DFT results

triclinic VCr₃SeS₅ (space group P1) by MACE-MPA-0 (machine-learned potential) (remark: not the ground state) → bulk modulus B0 64 GPa